{"compound": "Sn3Ge3S2Te4", "space_group": "#8", "method": "PET-OMat-S (machine-learned potential)", "bulk modulus [GPa]": 28}
{"compound": "ordered Sr0.5Ca0.5TiF5", "space_group": "#5", "method": "SevenNet-0+D3(BJ) (machine-learned potential)", "bulk modulus [GPa]": 64}
{"compound": "NbTe3Se8", "space_group": "#12", "method": "rVV10", "bulk modulus [GPa]": 35}
{"compound": "Ca2RhAuN", "space_group": "#123", "method": "GGA-PBEsol", "bulk modulus [GPa]": 90}
{"compound": "HfAuAl", "space_group": "#194", "method": "PET-MAD-S 1.6 (machine-learned potential)", "bulk modulus [GPa]": 131}
{"compound": "RhAl3", "space_group": "#223", "method": "GGA-PBEsol", "bulk modulus [GPa]": 145}
{"compound": "NaPbSb", "space_group": "#186", "method": "GGA-PBEsol", "bulk modulus [GPa]": 21}
{"compound": "Rh2Ru", "space_group": "#71", "method": "GGA-PBEsol", "bulk modulus [GPa]": 315}
{"compound": "Ca2LuS3", "space_group": "P-3m1", "method": "GGA-PBEsol", "bulk modulus [GPa]": 76}
{"compound": "CuIn4AlS8", "space_group": "P-42m", "method": "PET-OMat-S (machine-learned potential)", "bulk modulus [GPa]": 34}
{"compound": "LiBa2CuO4", "space_group": "#123", "method": "optB88-vdW", "bulk modulus [GPa]": 88}
{"compound": "SrZn2GaSn", "space_group": "#44", "method": "GGA-PBEsol", "bulk modulus [GPa]": 56}